Calculations on the CH<sub>2</sub>CHCC + O → CHCHCC + OH reaction with all species adsorbed on Rh(100) with r2SCAN+rVV10//rev-vdW-DF2 (remark: not checked against measurements) yield a ΔE of reaction with adsorbates at infinite separation of -0.11 eV. With rev-vdW-DF2, we obtain for the band of the Ge-H stretch of GeH bonded to three Ge (one mode per cell) at the reacting site after the step PH3(g) → PH2* + H* (at the two atoms of one dimer (bare Ge and bare Ge)) on pristine Ge(001)(2×1) (2.6 nm² surface cell) (remark: not checked against measurements; the product may have lower forms) an IR band intensity per simulation cell (electric field along the surface normal) of 21 km/mol. Calculations on TiSi2 [Cmcm] (C49 structure, axes a < c < b, in tension along [001], other stresses relaxed) with DFT (r2SCAN) (remark: past the first instability in r2SCAN) yield a ΔV/V<sub>0</sub> at 15% tensile strain of 8.1 %, a ΔV/V<sub>0</sub> at 17.5% tensile strain of 9.4 %, a ΔV/V<sub>0</sub> at 20% tensile strain of 10.5 % and a ΔV/V<sub>0</sub> at 22.5% tensile strain of 11.3 %. Calculations on one N2 molecule in non-crystalline SnO<sub>2</sub> (site of lowest insertion energy in one supercell, nearest atom of the unperturbed glass 1.36 Å from its center, tightest contact N–O 2.38 Å, thermal motion neglected) with r2SCAN+rVV10 (remark: a learned potential made the glass; bonds of the glass change; for the intact gas, which may also react with the glass) yield a q<sub>Bader</sub>(molecule) of -0.09 e, an internuclear distance of the molecule's bond of 1.112 Å, a largest shift in position of a host atom of 1.11 Å, a strain energy stored in the glass of 0.78 eV and a strain energy still stored in the matrix after removal of the gas species of 0.04 eV. Calculations on the Nb<sub>Zr</sub>-Sc<sub>Zr</sub> associate in monoclinic ZrO<sub>2</sub> (charge -1, spin 1/2, about C1 symmetry, nucleus: O with 1 Nb at 2.13 Å and 3 Zr at 2.16 to 2.28 Å, 2.13 Å from the atom with the most spin) with r2SCAN on HSE06 geometries (remark: the sign means little, as η is near 1) yield a ¹⁷O quadrupole coupling constant of 1.14 MHz. Calculations on GaAs:Hg (F-43m, [Hg] = 1.4×10²¹ cm⁻³, 6.25% of the Ga sublattice) (neutral dopants on a regular lattice, r2SCAN cell of the dopant-free crystal, SOC off) with HSE06 on r2SCAN geometries (remark: this method missed its lab check) yield an upward shift of the absorption onset energy of 0.454 eV, an optical m* for p-type carriers of 0.436 mₑ and a bare plasma frequency ω<sub>p</sub> of 2.08 eV. Calculations on P<sub>O</sub> in normal spinel MgAl<sub>2</sub>O<sub>4</sub> with G0W0 from r2SCAN + r2SCAN relaxation energies (remark: the host's gap may be too narrow; not converged with the cell's size; not checked against measurements) yield a (-/0) acceptor level above the valence band of 4.83 eV. With RPBE on rescaled PBEsol geometries, we obtain for an isolated [110] wire in vacuum, 1.91 nm in diameter, of cubic CoAl [Pm-3m] (102-atom Al<sub>51</sub>Co<sub>51</sub> repeat unit) a density of states at the Fermi level of 0.487 states/(eV atom). With r2SCAN+rVV10, we obtain for the reaction PH3(g) → PH2* + H* (dissociative adsorption; PH2 goes to the Ga atom and H to the N atom) at two bonded surface atoms (bare Ga and bare N) on clean GaN(10-10) (1.32 nm² cell) a length of the newly formed P-Ga bond in the product of 2.32 Å and a length of the newly formed H-N bond in the product of 1.02 Å. With DFT (r2SCAN), we obtain for Sr on Hf's site next to a vacancy of O in HfZrO4 [Pc] (polar orthorhombic phase, Hf and Zr in alternate (001) planes, charge -2, on the O site with 2 Hf at 2.04 to 2.13 Å and 1 Zr at 2.17 Å) (remark: the vacancy's electrons may be shared out unevenly) a Bader atomic charge at a single O site (distance to defect centre: 3.0 Å) of -1.35 e, a mean Bader charge per atom for 2 O atoms lying 3.1 Å from the defect center of -1.34 e, a Bader atomic charge at a single O site (distance to defect centre: 3.3 Å) of -1.36 e, a Bader atomic charge at a single Zr site (distance to defect centre: 3.4 Å) of 2.62 e, a mean Bader charge per atom for 3 O atoms lying 3.4 Å from the defect center of -1.35 e and a Bader atomic charge at a single O site (distance to defect centre: 3.7 Å) of -1.36 e. With r2SCAN+rVV10, we obtain for the reaction Si-O + HCl → Si-Cl + H-O of one molecule with one Si-O bond in non-crystalline MgSiO<sub>3</sub> (one site selected for a low-lying product, d(Si–O) = 1.62 Å, attacked Si with 4 O neighbors, leaving O with 1 Si and 2 Mg, ∠ at O = 93° and 145° from this bond) (remark: a learned potential made the glass; the molecule splits at another bond first) a calculated cell bandgap at the Γ point after the reaction of 4.46 eV. Calculations on an excess Ir atom in non-crystalline Zr<sub>2</sub>Al<sub>2</sub>O<sub>7</sub> (q = +3, ensemble mean over amorphous models, lowest-energy site in each) with DFT (r2SCAN) (remark: this method missed its lab check; a learned potential made the glass) yield a minimum interatomic distance to Ir of 2.00 Å. With PBEsol on HSE06 geometries, we obtain for the S<sub>O</sub>-Zr<sub>Si</sub> associate in α-quartz SiO<sub>2</sub> (charge +1, spin 1/2, about C1 symmetry, nucleus: Zr with 5 O at 1.90 to 2.57 Å and 1 S at 2.75 Å, part of the defect, 2.75 Å from the atom with the most spin) a C<sub>Q</sub>(⁹¹Zr) of -79.2 MHz and an integrated spin magnetization in the atom's Voronoi volume of -0.010 electrons. With DFT (r2SCAN), we obtain for a Zn atom (bonded to 3 O; to 4 O without the defect; 2.27 Å from the defect) at an O vacancy (charge +2; the missing O was bonded to 4 Zn; nearest metals Zn at 2.3 Å, Zn at 2.5 Å, Zn at 2.7 Å, Zn at 2.7 Å and Ga at 3.3 Å) in amorphous Ga-Zn oxide (Ga:Zn = 1:1) (remark: not checked against measurements; a learned potential made the glass; without the cell's charged background, about 0.2 eV higher per unit of positive charge; with the core hole its sign may differ) a Zn 1s XPS binding energy shift (initial-state approximation) referenced to the mean of all Zn sites in the defect-free film of 0.94 eV and an initial-state chemical shift of the Zn 1s XPS binding energy from the same atom's defect-free value of 0.56 eV. With ωB97X-D3(BJ), we obtain for the first-order saddle point on the gas-phase protolysis pathway from HfF<sub>4</sub> + HBr to HfBrF<sub>3</sub> + HF (on the S = 0 spin surface) a d(H–F) of the forming bond of 1.26 Å and a BO_Mayer(H–F) of the forming bond of 0.32. Calculations on H<sub>2</sub>O* dissociation to OH* + H* on CH<sub>2</sub>CHCH<sub>2</sub>/Ir(111) with 2.9 CH<sub>2</sub>CHCH<sub>2</sub> species/nm² (supercell area of 1.03 nm²) with RPBE//rev-vdW-DF2 (remark: it binds differently on the clean surface) yield an E<sub>TS</sub>(covered) − E<sub>TS</sub>(clean), both relative to the gas phase of 0.20 eV. Calculations on Rh migration by the vacancy mechanism in RuAl [Pm-3m] (on Al's site, paired with a vacancy of Al) with PBEsol on r2SCAN geometries (remark: not checked against measurements; a lower, disordered structure isn't counted; an upper bound; activation energies built on it missed their lab check) yield a barrier to long-range 3D migration of 3.89 eV and an E<sub>saddle</sub>,max (solute hops) − E<sub>min</sub> (solute–vacancy pair) of 1.77 eV. With LAK ΔSCF on r2SCAN geometries, we obtain for a Si atom (bonded to 4 O at 1.59 to 1.66 Å; 5.0 Å into the amorphous SiO2 from the electrode's outer plane) in a stack of Pt(111)/a-SiO<sub>2</sub>/Pt(111) (remark: atoms' shifts narrowly missed their lab check; one small model of the interface; the stack has a lower, rebuilt form; the oxide's binding energies are probably too high) a Si 2p CEBE (zero at E<sub>F</sub>, scale calibrated to one measured line) of 103.09 eV. Calculations on cyclo[CH(SiI3)CHCHCHCH] adsorbed on Si-terminated Mo5Si3(110) with r2SCAN+rVV10//rev-vdW-DF2 (remark: the same calculation in rev-vdW-DF2 missed its lab check on binding energies; some starts fell apart, so it may be short-lived) yield a harmonic-oscillator adsorption free energy at 10 Pa, 200 °C of -0.40 eV, a harmonic-oscillator adsorption free energy at 10 Pa, 300 °C of -0.07 eV and a harmonic-oscillator adsorption free energy at 10 Pa, 400 °C of 0.26 eV. Calculations on a Zn atom (bonded to 4 O; 3.41 Å from the defect) at an O vacancy holding two H (charge 0; as two H on metals; the missing O was bonded to 2 In, 1 Ga and 1 Zn; nearest metals Zn at 2.1 Å, In at 2.2 Å, Ga at 2.3 Å, In at 2.4 Å and In at 3.3 Å) in amorphous 1:2:1 indium-gallium-zinc oxide with HSE06 on r2SCAN geometries (remark: such values missed their lab check; a learned potential made the glass) yield a ⁶⁷Zn quadrupolar coupling constant C_Q of 15.9 MHz. Calculations on Fe_4 adsorbed on pristine β-Si<sub>3</sub>N<sub>4</sub>(0001) (most stable structure located, not reacted with the substrate) with r2SCAN+rVV10 (remark: this method missed its lab check; an atom lies within the surface; includes a change of depth between the clusters; the surface is metastable, as it has a lower form) yield a dissociation energy for loss of one atom as an isolated adatom of -0.24 eV. Calculations on a Zn atom (bonded to 4 O; 2.82 Å from the defect) at an O vacancy holding two H (charge 0; as one H on metal and a hydroxyl; the missing O was bonded to 3 In; nearest metals In at 2.0 Å, In at 2.2 Å, In at 2.3 Å, Zn at 3.0 Å and In at 3.2 Å) in amorphous InGaZnO<sub>4</sub> (a-InGaZnO<sub>4</sub>) with DFT (r2SCAN) (remark: such values missed their lab check; a learned potential made the glass; includes a lasting rearrangement of the glass) yield a ⁶⁷Zn quadrupolar coupling constant C_Q of 23.7 MHz and an electric-field-gradient (EFG) asymmetry η of 0.56. With DFT (r2SCAN), we obtain for an O atom (bonded to 1 Ga and 3 Zn; 3.42 Å from the defect) at an O vacancy with one H 4.0 Å away (charge -1; as H on metal; the missing O was bonded to 1 Ga and 2 Zn; the metals nearest to the vacant site are Zn at 1.4 Å, Zn at 1.7 Å, Ga at 2.1 Å, Ga at 3.1 Å and Zn at 3.2 Å) in amorphous gallium zinc oxide with an atomic Ga:Zn ratio of 1:2 (remark: not checked against measurements; a learned potential made the glass; metals trap two of the electrons, and in HSE06 such forms are almost never as stable as charge +1; without the cell's charged background, about 0.2 eV higher per unit of positive charge; with the core hole its sign may differ) an O 1s XPS binding energy shift (initial-state approximation) referenced to the mean of all O sites in the defect-free film of 0.42 eV and an initial-state chemical shift of the O 1s XPS binding energy from the same atom's defect-free value of -0.25 eV. Calculations on Fe<sub>Si</sub> in zinc-blende SiC (3C polytype, charge +2, spin 1, about Td symmetry, nucleus: Si with 4 C at 1.88 to 1.90 Å, 6.17 Å from the atom with the most spin, mean of 12 alike) with DD-PBE0 on HSE06 geometries (remark: may be spin-contaminated) yield an integrated spin magnetization in the atom's Voronoi volume of 0.000 electrons. With LC-ωPBE-D3(BJ)/SMD//B3LYP-D4, we obtain for the aqueous cleavage of the Si-H bond of Si(OH)3-H by acid hydrolysis with H3O⁺ (3 further explicit waters, etchant at 1 mol/L, associative path) (remark: this method missed its lab check; the change with temperature is unreliable; probably too high, as the hydronium must stay beside the bond) a log10(k<sub>Eyring</sub>/s⁻¹) per bond at 80 °C with 1 mol/L etchant of -6.8 and a log10(k<sub>Eyring</sub>/s⁻¹) per bond at 160 °C with 1 mol/L etchant of -4.9. With RPBE, we obtain for Ge diffusion along the bcc Mo Σ5[001](310) STGB (remark: the same calculation in r2SCAN missed its lab check) an energy of substitutional Ge above the most favourable Ge configuration there of 0.00 eV and an energy difference between the Ge interstitial or interstitialcy and the most stable state of Ge there of 1.01 eV. Calculations on an F atom (bonded to C; one of 6 alike) of intact adsorbed hexafluoroacetylacetone (enol) on bare Si0.5Ge0.5(100), with buckled dimers (p(2×2)) (coverage 0.82 per nm²) with HSE06 ΔSCF on r2SCAN+rVV10 geometries (remark: not checked against measurements; one random arrangement of the alloy) yield a ΔE<sub>B</sub>(F 1s) vs. F bonded to C in gas-phase Hhfac, mean of 6 alike atoms of -1.60 eV. With PBEsol on r2SCAN geometries, we obtain for In diffusing by the vacancy mechanism in hexagonal MoP [P-6m2] (occupying the P lattice site, associated with a missing P atom) (remark: not checked against measurements) a vacancy–solute binding energy, positive for attraction of 0.06 eV. With DFT (r2SCAN), we obtain for an O atom (bonded to 1 Ga and 2 Zn; 3.19 Å from the defect) at an O vacancy (charge 0; the missing O was bonded to 1 Ga and 3 Zn; nearest metals Zn at 1.6 Å, Ga at 1.6 Å, Zn at 2.4 Å, Zn at 2.4 Å and Ga at 3.2 Å) in amorphous gallium zinc oxide with an atomic Ga:Zn ratio of 1:5 (remark: not checked against measurements; a learned potential made the glass; with the core hole its sign may differ) an O 1s XPS binding energy shift (initial-state approximation) referenced to the mean of all O sites in the defect-free film of 0.25 eV and an initial-state chemical shift of the O 1s XPS binding energy from the same atom's defect-free value of 0.18 eV. Calculations on the gas-phase ion-pair formation e⁻ + HfBr(NMe2)2 → HfBr(NMe2)⁻ + NMe2⁺ (rearranged) + e⁻ with r2SCAN-D4//ωB97X-D3(BJ) (remark: not checked against measurements) yield a thermochemical reaction threshold ΔE(0 K) of 9.30 eV. Calculations on a Ga atom (with a share of the trapped electrons; neighbours O at 1.82, 1.88 and 1.94 Å; nearest metal Zn at 2.45 Å; 1.28 Å from the defect) at an O vacancy (charge 0; the missing O was bonded to 1 In, 1 Ga and 2 Zn; nearest metals Ga at 1.3 Å, Zn at 1.8 Å, Zn at 1.9 Å, In at 2.4 Å and In at 3.3 Å) in amorphous 2:3:1 indium-gallium-zinc oxide with LAK on r2SCAN geometries (remark: such values missed their lab check; a learned potential made the glass) yield a NQCC C_Q for Ga-71 of 20.8 MHz and an electric-field-gradient (EFG) asymmetry η of 0.54. With hybrid DFT (HSE06), we obtain for Ca<sub>Al</sub> in AlN (charge +1, spin 1, about Cs symmetry, nucleus: Al with 4 N at 1.85 to 1.91 Å, 1.91 Å from the atom with the most spin, mean of 2 alike) (remark: the isotropic part lacks core polarization) a ²⁷Al Fermi contact coupling A<sub>iso</sub> of -14.0 MHz and a ²⁷Al anisotropic hyperfine constant b (A∥ = a + 2b) of 0.41 MHz.